First-principles data

Compound; Case; Theory; Remark; net spin magnetic moment in charge state +1 [Bohr magnetons]; Nearest-neighbour distance of the Ge atom (Ge–Ge), q = +1 [Å]; IAO-based partial atomic charge on Ge at total charge +1 [e]
near-interface Ge dangling bond with three Ge back-bonds at GeO2/Ge(001); 1.5 Å into the Ge from interface 2; HSE06; one site in one model; 0.00; 2.404; 0.18